Calculated properties

formula, space group, system, theory, remark, result, measured
polar orthorhombic (Pca21) Hf0.5Zr0.5O2 with Ga on 6.25% of the cation sites and Ta on 6.25% of the cation sites, -, "stress-free, one quasi-random Hf14Zr14Ga2Ta2O64 cell, uniform polarization reversal through the tetragonal structure", HSE06 on r²SCAN+rVV10 geometries, not checked against measurements, ΔEsw (switching barrier) 31.4 meV per formula unit, -
neutral Ge atom interacting with a neutral Rb atom in vacuum, -, "lowest state found, a positive value means Rb is the positive end of the dipole", scalar-relativistic r²SCAN, -, μ at 0.7 Å separation 3.01 D; μ at 0.8 Å separation 4.14 D; μ at 0.9 Å separation 4.54 D; μ at 1 Å separation 4.88 D; μ at 1.1 Å separation 5.18 D; μ at 1.2 Å separation 5.45 D, -
gas-phase reaction Hf(CH3O)(MeCp)2(CH3) + SiH3OH → Hf(OSiH3)(CH3O)(MeCp)2 + CH4, -, "second reactant: a molecular model of a lone silanol, in its smallest model; surface modeled: silica", transition-state theory with Eckart tunneling on PW6B95-D3(BJ)//ωB97X-D3(BJ), not checked against measurements, base-10 logarithm of the limiting high-pressure rate constant k∞ in cm³ molecule⁻¹ s⁻¹ at 100 °C -19.6; base-10 logarithm of the limiting high-pressure rate constant k∞ in cm³ molecule⁻¹ s⁻¹ at 200 °C -19.0; base-10 logarithm of the limiting high-pressure rate constant k∞ in cm³ molecule⁻¹ s⁻¹ at 300 °C -18.6; base-10 logarithm of the limiting high-pressure rate constant k∞ in cm³ molecule⁻¹ s⁻¹ at 400 °C -18.3, -
orthorhombic titanium silicide TiSi, "Pnma, #62", diffusion of interstitial C, RPBE on rescaled r²SCAN geometries, not checked against measurements; reaching this path from the most stable site may cost more, classical energy barrier to three-dimensional migration (no ZPE) 1.67 eV; 3D diffusion barrier with r2SCAN zero-point correction 1.65 eV, -
the gas-phase reaction SiH2(NHtBu)2 + H2O → SiH2(NHtBu)(OH) + tBuNH2, -, -, CCSD(T)//PBE0-D3(BJ), not checked against measurements; the barrier from the reactants' complex may be much higher, "HTS − ΣH(separated reactants) at 298 K, one step 75.7 kJ/mol", -
gaseous SiH2F⁺, -, "singlet, cation of: fluorosilyl radical", ωB97X-D3(BJ), -, harmonic normal-mode frequency no. 1 of 6 counted from the lowest 685 cm⁻¹; harmonic normal-mode frequency no. 2 of 6 counted from the lowest 748 cm⁻¹; harmonic normal-mode frequency no. 3 of 6 counted from the lowest 929 cm⁻¹; harmonic normal-mode frequency no. 4 of 6 counted from the lowest 1056 cm⁻¹; harmonic normal-mode frequency no. 5 of 6 counted from the lowest 2335 cm⁻¹; harmonic normal-mode frequency no. 6 of 6 counted from the lowest 2402 cm⁻¹, -
bare monoclinic HfO2(-111), -, "C atom (bonded to 2 H, C and Al; C-C 1.54 Å, C-Al 1.98 Å) of intact adsorbed AlEt3, coverage 0.76 per nm²", r²SCAN+rVV10, -, "internuclear distance of the carbon-hydrogen bond 1.10 Å; height along the surface normal, measured from the adsorbate-free slab's topmost heavy atom 2.9 Å", -
clean (100) surface of TiN, -, "tetrakis(dimethylamido)molybdenum adsorbed on a full inhibitor layer of acetic acid (bound by AcOH → C2H3O2* + ½ H2; 5.6 per nm²), less one molecule per cell,, 1.78 nm² supercell", transition-state theory on optB88-vdW//r²SCAN+rVV10, not checked against measurements; its electronic state is in doubt; with estimated vibrations, Arrhenius desorption activation energy of the intact molecule at 250 °C 1.20 eV; common logarithm of k_des in s⁻¹ for the molecularly adsorbed species leaving intact at 150 °C 4.3; common logarithm of k_des in s⁻¹ for the molecularly adsorbed species leaving intact at 250 °C 7.0; common logarithm of k_des in s⁻¹ for the molecularly adsorbed species leaving intact at 350 °C 8.9, -
gaseous SiCl3(NHtBu), -, name: (tert-butylamino)trichlorosilane, ωB97X-D3(BJ), -, centre-to-ligand Si–Cl distance 2.042 Å; silicon–nitrogen distance 1.680 Å; minimum bond angle θ(Cl–Si–Cl) 105 deg; max. bond angle Cl-Si-Cl 108 deg; Cl-Si-N bond angle (min.) 106 deg; maximum bond angle θ(Cl-Si-N) 114 deg, -
orthorhombic Pca2_1 Hf0.5Zr0.5O2 with Al and Ti on 12.5% and 6.25% of the cation sites and compensating V_O on 3.12% of the O sites, -, "fully relaxed, one Hf13Zr13Al4Ti2O62 SQS, uniform switching through the tetragonal P4_2/nmc structure", HSE06 on r²SCAN+rVV10 geometries, not checked against measurements; a more distorted form of the stress-free polar phase is lower; the tetragonal structure is distorted; the reversed state isn't stable, barrier to the t-phase 20.9 meV per formula unit, -
rutile NiF2, "P42/mnm, #136", -, RPBE//rev-vdW-DF2, not checked against measurements; open d shells are described poorly without a U, Gibbs free energy of formation at 200 °C from solid Ni and F2 gas at 1 bar (harmonic approximation) -1.372 eV per atom; Gibbs free energy of formation at 300 °C from solid Ni and F2 gas at 1 bar (harmonic approximation) -1.318 eV per atom; Gibbs free energy of formation at 400 °C from solid Ni and F2 gas at 1 bar (harmonic approximation) -1.265 eV per atom, -
amorphous indium gallium zinc oxide with an atomic ratio of In:Ga:Zn = 2:1:1, -, "Zn atom (with a share of the trapped electrons; neighbours O at 1.88 and 2.03 Å; H at 1.76 Å; nearest metal In at 2.68 Å; 1.47 Å from the defect) at an O vacancy holding one H (charge -1; as H on metal; the missing O was bonded to 2 In and 2 Zn; nearest metals Zn at 1.5 Å, In at 2.1 Å, In at 2.2 Å, Zn at 2.4 Å and In at 3.4 Å)", r²SCAN ΔSCF, "not checked against measurements; a learned potential made the glass; it may ionize in a larger cell; metals trap two of the electrons, and in HSE06 such forms are almost never as stable as charge +1; without the cell's charged background, about 0.2 eV higher per unit of positive charge", Zn 2p binding energy relative to the average for zinc in the defect-free film 0.26 eV, -
bare Pt(111) surface, -, "one impact of a neutral 6.8 eV Xe atom, 45° off-normal incidence, aimed along a line 0.88 Å from one top-layer Pt atom and 1.29 Å from another, substrate temperature 0 K, depths relative to the highest substrate atom, negative above it", r²SCAN molecular dynamics, "one trajectory, not a mean", ΔE_pot(t = 362.4 fs) 1.22 eV, -
a-InGaZnO4 (cooling rate 270 K/ps), -, "In atom (bonded to 4 O; to 5 O without the defect; 3.31 Å from the defect) at interstitial H (charge -1; as H on metal; nearest metals Ga at 1.7 Å, In at 2.0 Å, In at 2.7 Å, Ga at 3.1 Å and Ga at 3.1 Å)", r²SCAN, "not checked against measurements; a learned potential made the glass; usually not the lowest form at this charge; without the cell's charged background, about 0.2 eV higher per unit of positive charge; with the core hole its sign may differ", "ΔEB(In 1s, initial state) with respect to the pristine-film In average 0.44 eV; initial-state chemical shift of the In 1s XPS binding energy from the same atom's defect-free value -0.06 eV", -
a-SiO2 (4.1 OH/nm²), -, "O atom (in a molecule with no bond to the surface; bonded to C and Si; one of 4 alike) of intact adsorbed Si(OEt)4, at a coverage of 0.69/nm²", r²SCAN ΔSCF on r²SCAN+rVV10 geometries, "not checked against measurements; one small patch, and a learned potential made the glass; the surface is metastable, as it has a lower form", O 1s binding energy minus that of O attached to C and Si in gas-phase Si(OC2H5)4 0.36 eV; initial-state part of the O 1s shift (relative to O bonded to C and Si in gaseous Si(OEt)4) 0.95 eV; final-state (screening) part of the O 1s shift (relative to O bonded to C and Si in gaseous Si(OEt)4) -0.59 eV, -
diamond cubic Si, Fd-3m, interstitial Ta, HSE06, "a lower state may be missing; spin-orbit coupling matters here, and is left out; less sure for a partly filled d or f shell; this method missed its lab check", (0/-1) defect level above the top of the valence band 1.02 eV; (0/-1) defect level below the bottom of the conduction band 0.12 eV, "Si (Fd-3m): defect level below the conduction band 0.22 eV (for Ta, acceptor, interstitial), defect level below the conduction band 0.22 eV (for Ta, acceptor, probably interstitial)"
wurtzite-type AlN(0001) layer contacted on both sides by grounded NiSi2(110) electrodes, -, "8 cation planes thick, fluorite-type NiSi2 strained to fit the film, abrupt single-domain model, at the interface that the polarization points away from", r²SCAN+rVV10, not checked against measurements; an electrode reconstructed, d_int (last cation plane of the film to first plane of the electrode) 2.49 Å; corrugation of the electrode plane nearest the film 0.64 Å; net Bader charge on the half of the electrode adjacent to the interface 6.09 e/nm²; average Bader charge of the film's outermost N atoms -2.32 e; maximum N–cation rumpling at the film's termination (positive for N outward) 0.62 Å, -
gaseous C2HF⁻, -, "doublet, anion of: fluoroacetylene", ωB97X-D3(BJ), the ion is at best metastable, q_Hirshfeld(CH group) -0.48 e; Hirshfeld partial atomic charge on the carbon without a bonded hydrogen neighbour -0.32 e; stockholder (Hirshfeld) charge on F -0.20 e; spin population (Hirshfeld) of the CH moiety 0.43; Hirshfeld spin population of the carbon atom with no attached hydrogen 0.47; F Hirshfeld spin population 0.10, -
Si3N4 on polar GaN surfaces, -, "N vacancy (charge -1; 5.5 Å into the amorphous Si3N4 from the interface at the Ga face (0001) of GaN; nearest its centre are Si at 1.3 Å, N at 2.5 Å and N at 2.5 Å) in a stack", PBEsol on HSE06 geometries, atoms' shifts narrowly missed their lab check; one small model of the interface; includes a wider rearrangement of the stack; atoms move off their sites; a bond of the stack has broken, "defect-induced Si 2p core-level binding-energy shift without final-state effects, for an individual atom 3.3 Å from the defect centre -0.68 eV; defect-induced N 1s core-level binding-energy shift without final-state effects, for an individual atom 3.6 Å from the defect centre -0.68 eV; defect-induced Si 2p core-level binding-energy shift without final-state effects, for an individual atom 3.6 Å from the defect centre 0.06 eV; defect-induced Si 2p core-level binding-energy shift without final-state effects, for an individual atom 3.7 Å from the defect centre -0.64 eV; defect-induced Si 2p core-level binding-energy shift without final-state effects, for an individual atom 4.0 Å from the defect centre -1.27 eV", -
"monoclinic (P21/c) HfO2 with Y on 12.5% of the cation sites and compensating vacancies on 3.12% of the O sites, with the dopants clustered on neighbouring sites", -, Hf28Y4O62 cell at its equilibrium lattice parameters, r²SCAN+rVV10, -, monoclinic β angle 98.9 deg; cell volume normalized per cation site 35.07 Å3, -
gas-phase dissociative electron attachment e⁻ + Zr(vinyl)(OMe)3 → Zr(OMe)3 + C2H3⁻, -, -, r²SCAN-D4//ωB97X-D3(BJ), not checked against measurements, thermochemical reaction threshold ΔE(0 K) 2.72 eV, -
wurtzite BeO, "P63mc, #186", "B substituting for Be, charge-state-specific ground-state geometry", DD-r²SCAN, not checked against measurements, "relaxation volume for q = -1, EF at the VBM 5.3 Å3; relaxation volume at charge -1, Fermi level at the bottom of the conduction band -2.8 Å3; dE_f/dε_∥ ((001) biaxial strain, tension positive, charge state -1, EF = E_VBM) -197 meV/%; rate of change of the formation energy with uniaxial-stress tensile strain along [100], q = -1, Fermi energy at the valence band edge, lowest value over orientations -110 meV/%; strain coefficient of the formation energy (tension positive) for uniaxial loading along [100] with free lateral relaxation, most positive over orientations, charge -1, Fermi level at EV -3 meV/%", -
the reaction Ti(CH3)2(Cp)* → Ti(CH3)2* + (Cp)* on Si-terminated C54-TiSi2(111), -, -, harmonic transition-state theory on r²SCAN+rVV10//rev-vdW-DF2, "the same calculation in rev-vdW-DF2 missed its lab check on barriers; the surface itself rearranges; the path may rise further; only an estimate, as no saddle converged", "log10 of the site-normalized backward rate constant in s⁻¹ at unit coverages, 300 °C 6.0", -
gas-phase reaction YCp2(NMe2) → YCp2 + NMe2, -, -, a collision-limit estimate on CCSD(T)//PBE0-D3(BJ), not checked against measurements; the program warned about an electronic state, upper limit of log10 k∞ (k∞ in s⁻¹) at 200 °C -19.7; upper limit of log10 k∞ (k∞ in s⁻¹) at 300 °C -12.7; upper limit of log10 k∞ (k∞ in s⁻¹) at 400 °C -7.8, -